Calculated properties

IrZr2 (I4/mmm, #139) | r2SCAN+D3(BJ)+SOC | heat of formation -0.7 eV per atom
GaNaSi (P4/nmm, #129) | PET-OMAD-S (machine-learned potential) | heat of formation 0.0 eV per atom
ZnTa2O6 (C2/m) | MS-B86bl | heat of formation -2.3 eV per atom
Cu2LiSe4V (P-42m, #111) | PBEsol | heat of formation -0.6 eV per atom